Calculated properties

Crystal; Space group; System; Theory; Remark; Result
Cu; Fm-3m; free-standing 4.95 nm thick (111) film, 24 atomic layers, 300 K, current along [1-21]; RPBE on rescaled r2SCAN geometries; not checked against measurements; "width-normalized ballistic conductance at ΔEF = -0.2 eV 66.3 G₀/nm; width-normalized ballistic conductance at ΔEF = -0.1 eV 66.7 G₀/nm; width-normalized ballistic conductance at ΔEF = +0.1 eV 67.5 G₀/nm; width-normalized ballistic conductance at ΔEF = +0.2 eV 67.6 G₀/nm"
cubic Rh; No. 225; suspended (100)-oriented film, 1.14 nm in thickness,, 6 atomic planes, ordered array of 6.9 H adatoms per nm² on the upper surface, at 300 K, current flow in the [011] direction; DFT (r2SCAN); not checked against measurements; "width-normalized ballistic conductance at ΔEF = -0.2 eV 21.1 G₀/nm; width-normalized ballistic conductance at ΔEF = -0.1 eV 20.4 G₀/nm; width-normalized ballistic conductance at ΔEF = +0.1 eV 20.0 G₀/nm; width-normalized ballistic conductance at ΔEF = +0.2 eV 20.9 G₀/nm"
cubic TiN; No. 225; suspended (110)-oriented film, 1.2 nm in thickness,, number of atomic layers: 8, T: 300 K, transport axis: [11̄0]; DFT (r2SCAN); not checked against measurements; "width-normalized ballistic conductance at ΔEF = -0.2 eV 11.5 G₀/nm; width-normalized ballistic conductance at ΔEF = -0.1 eV 12.0 G₀/nm; width-normalized ballistic conductance at ΔEF = +0.1 eV 11.5 G₀/nm; width-normalized ballistic conductance at ΔEF = +0.2 eV 12.0 G₀/nm"
orthorhombic TiSi₂; No. 70; suspended (001)-oriented film, 1.07 nm in thickness,, a < b < c setting, 5 atomic layers thick, ordered O adlayer on the top surface at 5.1 atoms/nm², T = 300 K, transport along [11̄0]; DFT (r2SCAN); not checked against measurements; "width-normalised Sharvin conductance GSh/W 5.32 G₀/nm; area-specific ballistic conductance G_bal/A 0.387 ×10¹⁵ S/m²; ballistic conductance per unit area normalised by its bulk value 0.622; relative conductivity σ/σ_bulk (constant-τ approximation, same τ for both) 0.337"
cubic CoAl; No. 221; suspended (110)-oriented film, 1.4 nm in thickness,, number of atomic layers: 7, T: 300 K, transport axis: [11̄0]; RPBE on rescaled PBEsol geometries; not checked against measurements; "width-normalised Sharvin conductance GSh/W 6.90 G₀/nm; area-specific ballistic conductance G_bal/A 0.376 ×10¹⁵ S/m²; ballistic conductance per unit area normalised by its bulk value 0.898; relative conductivity σ/σ_bulk (constant-τ approximation, same τ for both) 0.765"
tetragonal TiAl; No. 123; suspended (001)-oriented film, 1.02 nm in thickness,, indices of the four-atom cell, 5 atomic layers, both faces Al-terminated, 300 K, current along [100]; RPBE on rescaled r2SCAN geometries; not checked against measurements; "width-normalised Sharvin conductance GSh/W 8.85 G₀/nm; area-specific ballistic conductance G_bal/A 0.667 ×10¹⁵ S/m²; ballistic conductance per unit area normalised by its bulk value 0.786; relative conductivity σ/σ_bulk (constant-τ approximation, same τ for both) 0.659"
cubic CoSi₂; No. 225; suspended (110)-oriented film, 0.75 nm in thickness,, 4 atomic planes, ordered array of 5 O adatoms per nm² on the upper surface, at 300 K, current flow in the [001] direction; DFT (r2SCAN); not checked against measurements; "width-normalized ballistic conductance at ΔEF = -0.2 eV 6.70 G₀/nm; width-normalized ballistic conductance at ΔEF = -0.1 eV 6.31 G₀/nm; width-normalized ballistic conductance at ΔEF = +0.1 eV 4.52 G₀/nm; width-normalized ballistic conductance at ΔEF = +0.2 eV 4.36 G₀/nm"
W; Im-3m; free-standing 0.67 nm thick (110) film, 3 atomic layers, with 7 N atoms/nm² adsorbed in an ordered layer on the top face, 300 K, current along [1-1-1]; RPBE on rescaled r2SCAN geometries; not checked against measurements; "width-normalised Sharvin conductance GSh/W 7.99 G₀/nm; area-specific ballistic conductance G_bal/A 0.912 ×10¹⁵ S/m²; ballistic conductance per unit area normalised by its bulk value 1.06; relative conductivity σ/σ_bulk (constant-τ approximation, same τ for both) 0.653; ballistic conductance ratio G/G_clean (same crystallographic direction) 0.661"